## interstitial H near the interface of nitrided SiO2 on 4H-SiC(11-20), 1.5 Å into the 4H-SiC from interface 2, bonded to 1 N at charge +1, bonded to 2 Si at charge -1
r2SCAN results
remark: one site in one model; shallow levels aren't counted; its depth differs with its charge
q(E_F = E_VBM), 4H-SiC: 1 e
stable charge state for E_F at the 4H-SiC conduction band minimum: -1 e